DFT results

Al3Ni5Si2 (P4/mmm)
functional: GGA-PBE
density: 6.09 g/cm³
energy above competing phases: 42 meV/atom
cohesive energy: 4.87 eV/atom
states at Fermi level: 0.32 per eV per atom